crystal; symmetry; measured; theory; remark; calculated band gap [eV]
NaSnC8; P-3m1; -; r2SCAN+rVV10; -; 0.0
Al2MgCu2Te5; No. 5; -; HSE06; -; 2.2
mercurous chloride (HgCl); No. 14; HgCl (I4/mmm): band gap = 3.5 eV; HSE06; -; 3.4
YHfRhAs2; R3m; -; HSE06; -; 0.1
sodium orthoborate (Na3BO3); No. 189; -; HSE06; -; 5.1
Fe3Rb2Si2O9; No. 164; -; r²SCAN; -; 0.0
MgSnB2O6; No. 167; -; DD-r2SCANH with spin-orbit coupling; -; 7.6
FrTlSn2Po6; P1; -; HSE06; -; 0.8
Cs2TiSn3O9; P63/m; -; r2SCANh; -; 3.5
TaN2H; No. 62; -; HSE06; -; 2.4
VLiNa2O4; No. 121; -; HSE06; -; 5.4
TiSiSe3; R-3; -; HSE06+D3; -; 1.6
ScTm3S6; No. 148; -; r²SCAN; 4f levels left out; 2.4
rubidium niobate (RbNbO3); No. 99; -; r2SCAN+U; -; 2.1
LaYO2Cl2; Pmma; -; HSE06; -; 6.0
Gd3SnC; Pm-3m; -; r²SCAN; -; 0.0
Bi3LuO4Se2; No. 38; -; HSE06+D3; -; 2.2
Al8Mn3O18; No. 13; -; r2SCAN+U; -; 1.2
Tl3SbS3; R3m; band gap = 1.48 eV (direct); DD-r2SCANH with spin-orbit coupling; -; 2.1
Sn2InCl5; No. 14; -; HSEsol; -; 3.3
Pt2SeCl2; No. 44; -; HSE06; -; 0.0
Ni3Li4F12; No. 2; -; r2SCAN+U; -; 1.1
CaLa2Au3Sn3; R3m; -; r²SCAN; -; 0.0
LuVF6; Imma; -; r2SCAN+U; -; 1.6